{"compound": "Ge7SSe2Te4", "space_group": "#8", "system": "neutral germanium-on-tellurium antisite defect (site 4 of 4), 42-atom cell, from the pure elements", "method": "r²SCAN+SOC", "remark": "doubtful: it includes the strain energy of another functional's geometry", "defect formation energy [eV]": 1.43}
{"compound": "RhPtNiAl3", "space_group": "#99", "system": "neutral nitrogen in an interstitial position, 24-atom cell, from the pure elements", "method": "DFT (PBEsol)", "defect formation energy [eV]": 0.96}
{"compound": "silver(III) fluoride", "space_group": "#204", "system": "neutral copper in an interstitial position, 32-atom cell, F-rich", "method": "DFT (r2SCAN)", "remark": "doubtful", "defect formation energy [eV]": -3.54}
{"compound": "In2GaAl3N6", "space_group": "R3", "system": "neutral In vacancy (site 1 of 2), 48-atom cell, from the pure elements", "method": "DFT (LDA)", "remark": "doubtful: it includes the strain energy of another functional's geometry", "defect formation energy [eV]": 6.59}
{"compound": "In3GaAl4N8", "space_group": "#156", "system": "neutral gallium interstitial, 48-atom cell, from the pure elements", "method": "hybrid DFT (HSE06)", "remark": "doubtful: it includes the strain energy of another functional's geometry", "defect formation energy [eV]": 5.76}
{"compound": "SnGe11", "space_group": "#115", "system": "neutral germanium monovacancy (site 1 of 6), 24-atom cell, Ge-rich", "method": "BEEF-vdW", "remark": "doubtful: it includes the strain energy of another functional's geometry", "defect formation energy [eV]": 2.05}
{"compound": "Ag11CuSn3Sb", "space_group": "Pmm2", "system": "neutral Sb-on-Sn antisite (next to 11 Ag and 1 Cu), 32-atom cell, from the pure elements", "method": "DFT (LDA)", "remark": "doubtful: it includes the strain energy of another functional's geometry", "defect formation energy [eV]": 0.23}
{"compound": "Ca2Pt2GaSn3", "space_group": "#8", "system": "neutral gallium-on-platinum antisite defect (next to 3 Ca, 2 Ga and 4 Sn), 32-atom cell, from the pure elements", "method": "PET-MAD-S 1.6 (machine-learned potential)", "defect formation energy [eV]": 1.90}
{"compound": "CuInGa4O8", "space_group": "#216", "system": "neutral copper-on-gallium antisite defect, 28-atom cell, from the pure elements", "method": "MACE-MPA-0 (machine-learned potential)", "defect formation energy [eV]": 2.79}
{"compound": "Sr2CaPt4Ga3", "space_group": "#115", "system": "neutral platinum monovacancy (site 1 of 3), 30-atom cell, from the pure elements", "method": "hybrid DFT (HSE06)", "remark": "doubtful: it includes the strain energy of another functional's geometry", "defect formation energy [eV]": 1.66}
{"compound": "K2LiAlH6", "space_group": "Fm-3m", "system": "neutral K vacancy, 40-atom cell, from the pure elements", "method": "DFT (PBEsol)", "defect formation energy [eV]": 3.13}
{"compound": "TiPt4S10", "space_group": "#164", "system": "neutral sulfur monovacancy (site 4 of 5), 45-atom cell, from the pure elements", "method": "PET-OMat-S+D3(BJ) (machine-learned potential)", "defect formation energy [eV]": 2.04}
{"compound": "RbKPb2As2", "space_group": "#156", "system": "neutral potassium monovacancy, 24-atom cell, from the pure elements", "method": "DFT (r2SCAN)", "defect formation energy [eV]": 2.03}
{"compound": "Ca2AgZn4Ge3", "space_group": "#115", "system": "neutral zinc-on-calcium antisite defect, 30-atom cell, from the pure elements", "method": "DFT (PBEsol)", "defect formation energy [eV]": 2.79}
{"compound": "In4AlP2Sb3", "space_group": "P1", "system": "neutral Sb vacancy (site 3 of 3), 30-atom cell, from the pure elements", "method": "hybrid DFT (HSE06)", "remark": "doubtful: it includes the strain energy of another functional's geometry", "defect formation energy [eV]": 2.84}
{"compound": "Pt7Sn", "space_group": "#225", "system": "neutral platinum-on-tin antisite defect, 32-atom cell, Pt-rich", "method": "DFT (r2SCAN)", "remark": "doubtful", "defect formation energy [eV]": 0.18}
{"compound": "CsMg2Cd2As3", "space_group": "#99", "system": "neutral cadmium monovacancy, 32-atom cell, from the pure elements", "method": "DFT (PBEsol)", "defect formation energy [eV]": 1.64}
{"compound": "Mg3Au2Zn2", "space_group": "#65", "system": "neutral hydrogen in an interstitial position, 28-atom cell, from the pure elements", "method": "PET-OMat-S (machine-learned potential)", "defect formation energy [eV]": 0.55}
{"compound": "In4Ga2P5As", "space_group": "#8", "system": "neutral phosphorus monovacancy (site 3 of 5), 36-atom cell, from the pure elements", "method": "DFT (LDA)", "remark": "doubtful: it includes the strain energy of another functional's geometry", "defect formation energy [eV]": 2.43}
{"compound": "Pt2S2SeTe", "space_group": "#10", "system": "neutral tellurium monovacancy, 24-atom cell, from the pure elements", "method": "optB88-vdW", "remark": "doubtful: it includes the strain energy of another functional's geometry", "defect formation energy [eV]": 0.92}
{"compound": "NiCu", "space_group": "#166", "system": "neutral hydrogen in an interstitial position, 36-atom cell, Ni-rich", "method": "DFT (r2SCAN)", "defect formation energy [eV]": 0.06}
{"compound": "In2Al2N3Sb", "space_group": "Pm", "system": "neutral In-on-Al antisite (site 4 of 4), 32-atom cell, from the pure elements", "method": "SevenNet-0 (machine-learned potential)", "remark": "doubtful: it relaxed to a cell whose proportions differ from the given one's by over 8%", "defect formation energy [eV]": 2.49}
{"compound": "In2Ga6P7As", "space_group": "Cm", "system": "neutral Ga-on-P antisite (site 2 of 5), 32-atom cell, from the pure elements", "method": "r²SCAN+D3(BJ)", "remark": "doubtful", "defect formation energy [eV]": 2.21}
{"compound": "In3PSb2", "space_group": "#164", "system": "neutral antimony-on-phosphorus antisite defect, 24-atom cell, from the pure elements", "method": "MS-PBEl", "remark": "doubtful: it includes the strain energy of another functional's geometry", "defect formation energy [eV]": 0.11}
{"compound": "ScBiSb2Se6", "system": "neutral antimony monovacancy (3-fold site) in a sheet, 20-atom cell, from the pure elements", "method": "r²SCAN+rVV10", "remark": "doubtful: it includes the strain energy of another functional's geometry", "defect formation energy [eV]": 2.53}
{"compound": "Ca3Mg4La", "space_group": "P4/mmm", "system": "neutral Ca interstitial, 32-atom cell, from the pure elements", "method": "r²SCAN+rVV10", "defect formation energy [eV]": 2.03}
{"compound": "Nb10Si7", "space_group": "P-31m", "system": "neutral Si vacancy (6-fold site), 34-atom cell, Nb-rich", "method": "r²SCAN-L", "remark": "doubtful: it includes the strain energy of another functional's geometry", "defect formation energy [eV]": -0.11}
{"compound": "LaPdAuAg", "space_group": "R3m", "system": "neutral Pd vacancy, 32-atom cell, from the pure elements", "method": "DFT (r2SCAN)", "defect formation energy [eV]": 0.85}
{"compound": "AgCu4Sn", "space_group": "#216", "system": "neutral silver monovacancy, 24-atom cell, from the pure elements", "method": "PET-MAD-S 1.6 (machine-learned potential)", "defect formation energy [eV]": 0.83}
{"compound": "Zn13Al2", "space_group": "#166", "system": "neutral hydrogen in an interstitial position, 30-atom cell, Al-rich", "method": "DFT (r2SCAN)", "defect formation energy [eV]": 1.57}
{"compound": "Pt3In", "space_group": "#194", "system": "neutral indium monovacancy, 24-atom cell, In-rich", "method": "r²SCAN+SOC", "remark": "doubtful: it includes the strain energy of another functional's geometry", "defect formation energy [eV]": 3.20}
{"compound": "Ga6AlAs7", "space_group": "#5", "system": "neutral fluorine in an interstitial position, 56-atom cell, from the pure elements", "method": "r²SCAN+SOC", "remark": "doubtful: it includes the strain energy of another functional's geometry", "defect formation energy [eV]": -2.29}